Formula, Space group, System, Theory, Remark, net magnetic moment of the simulation cell (spin only) [μ_B], Highest spin moment of any atom [μ_B]
monoclinic Cd2ZnSSe2, Pm, "neutral vacancy on the cadmium sublattice (V(Cd)) (site 2 of 4), 48 atoms/cell", PBEsol+D3(BJ), doubtful, 0.295, 0.039
LaCO, C2/m, "P substituting for C, 1 in 8", r²SCAN, -, 1, 0.213